First-principles data

tetragonal Sr2Nb5O9 (space group P4/mmm); DFT-PBEsol; K0 198 GPa
(20-21)-oriented hexagonal InTi3N2 surface (space group P63/mmc); DFT (r2SCAN); surface energy per unit area 1.64 J/m²
(01-15)-oriented rhombohedral Sb8Te3 surface (space group R-3m); r2SCAN+D4; surface energy per unit area 0.44 J/m²
pyrochlore neodymium zirconate; DFT (r2SCAN) (remark: 4f moments left out); net spin moment 0.00 μ_B/atom
monoclinic Li3Zn3Ti6O16 (space group P21); hybrid DFT (HSE06); maximum atomic magnetic moment μ_max 0.61 Bohr magnetons; Js 0.00 T; FM stabilisation energy against the most favourable competing order -1 meV per magnetic atom
(101)-oriented tetragonal AgAlSiTe4 surface (space group I-4); DFT (r2SCAN); surface energy per unit area 0.37 J/m²
orthorhombic Sm3Mg4Ga4 (space group Immm); DFT (r2SCAN); fraction of the positive contribution to thermal expansion canceled by modes with negative Grüneisen parameters at 300 K (r2SCAN) 0.00 %; fully quasi-harmonic mean linear thermal expansivity at T = 300 K computed with r2SCAN 15.4 ppm/K
(101)-oriented tetragonal Ir3Si surface (space group I4/mcm); DFT-PBEsol; work function φ 5.18 eV